crystal & symmetry & system & functional & a-axis lattice thermal conductivity [W m⁻¹ K⁻¹] & κ$_{L}$ along b [W m⁻¹ K⁻¹] & lattice thermal conductivity κ$_{l}$ in the c direction [W m⁻¹ K⁻¹] \\
\hline
CoMn2O4 & I41/amd & at 300 K & r²SCAN+U & 23 & 23 & 14 \\